Computed values

| Formula | System | Theory | Remark | Result |
|---|---|---|---|---|
| α-cristobalite SiO₂(101) surface with 4.9 single silanol groups per nm² | band of the antisymmetric Mo-Cl stretch of Cl bonded to Mo (the higher in wavenumber of 2 such; one mode per cell) at the reacting site before the step O-MoCl4* + AlEt3 → O-MoEtCl3* + AlEt2Cl (earlier: MoCl5 binds at O-H and loses Cl as HCl), 1.6 nm² surface cell | rev-vdW-DF2 | such values missed their lab check in r2SCAN+rVV10 | harmonic wavenumber 423 cm-1 |
| diffusion of the interstitial O along the coincidence interface of Si-terminated NiSi2(111) with Ta-terminated WC-type TaN(0001) | coincidence-site match of 7:12 surface cells, θ = 10.9°, TaN strain -1%, -1% | RPBE | the same calculation in r2SCAN missed its lab check; an idealized interface | migration barrier (along [-101]) 1.74 eV; migration barrier (along [1-21]) 1.74 eV; migration barrier in the easiest direction minus the bulk's 0.91 eV; migration barrier in the easiest direction minus the bulk's, plus the segregation energy -0.97 eV |